1. amorphous form of In<sub>2</sub>O<sub>3</sub>, O atom (bonded to 3 In; 3.37 Å from the defect) at an O vacancy holding two H (charge +2; as one H on metal and a hydroxyl; the missing O was bonded to 4 In; nearest metals In at 2.0 Å, In at 2.3 Å, In at 2.4 Å, In at 3.0 Å and In at 3.7 Å): DFT (r2SCAN) (remark: not checked against measurements; a learned potential made the glass; without the cell's charged background, about 0.2 eV higher per unit of positive charge; with the core hole its sign may differ) initial-state O 1s core-level binding energy shift relative to the O average in the defect-free film -0.01 eV, O 1s binding energy shift without final-state effects, relative to the same atom in the absence of the defect 0.00 eV